Simulation summary

Formula, Symmetry, Case, measured, Method, Real part of the complex refractive index at 589 nm with excitonic effects
silicon carbide, "P3m1, trigonal", "+3% uniaxial strain along [11-20], other dimensions held", "unstrained SiC (α, 6H, P63mc): refractive index 2.67", HSE06+BSE, 2.729
Al2B3N5, R3m, -1.5% biaxial strain in the (0001) plane, -, HSE06+BSE, 2.139
MgInBr2Cl, "P4/mmm, tetragonal", -, -, HSE06+BSE, 2.427
BeZnSe2, P-4m2, +2% uniaxial strain along [001], -, HSE06+BSE, 2.741